Simulation summary

At the HSE06 ΔSCF on r2SCAN+rVV10 geometries level, a C atom (bonded to O and 2 C) of intact adsorbed acetone on dried non-crystalline SiO₂ with strained, surface-exposed Si and free OH at an areal density of 1.4 nm⁻² (adsorbate coverage of 0.69 per nm²) (remark: its lab check passed, but had no case like this; one small patch, and a learned potential made the glass; the surface is metastable, as it has a lower form; at best metastable, as a reacted form is lower; less sure, as electrons probably drifted into a level that the hole pulls down) shows a C 1s binding energy (referenced to the vacuum level of the adsorbate-free surface, calibrated to one measured line) of 295.37 eV.